Computed values

When the (010) surface of ZrO2 (Pca21) (ending in O over Zr, O and O, from the bulk band edges) is calculated with DFT-r2SCAN, the ionization potential (IP) is 7.6 eV. When the (20-1) facet of Ag₂B₂SeS₃ (C2) (top layer a half layer of Se, then B, from the bulk band edges) is calculated with DFT-HSE06, the ionization potential (IP) is 6.2 eV.